formula & space group & case & functional & work function [eV] \\
\hline
Y2MnCo3 & R-3m & (01-15) surface & DFT (r2SCAN) & 3.4 \\
ThTc3C & Pm-3m & (111) surface & r²SCAN+rVV10 & 4.0 \\
Os4GaSi3 & P4/mmm & (103) surface & DFT-PBEsol & 5.0 \\
CoNiPtSi6 & Imm2 & (110) surface, no spin & DFT (r2SCAN) & 4.9 \\
Sc$_2$TcNi & P4/mmm & (1 0 2)-oriented surface & DFT (r2SCAN) & 3.9 \\
CoTe & P63/mmc & (11-22) surface & DFT (r2SCAN) & 4.7 \\
Li$_2$Ag & P6/mmm & (11$\bar{2}$1)-oriented surface & DFT-PBEsol & 3.0 \\
Mg$_2$Ir$_3$Si & P6$_3$/mmc & (0001)-oriented surface & DFT (r2SCAN) & 3.7 \\